crystal	symmetry	method	calculated offset of the lowest direct gap above the band gap from the TASK meta-GGA [eV]
CdZn2S3	Cc	TASK	0.00
Cu2B2TeS3	C2	TASK	0.00
Mg2Ga2S5	P-3m1	TASK	0.00
gallium sesquioxide	Cmc21	TASK	0.00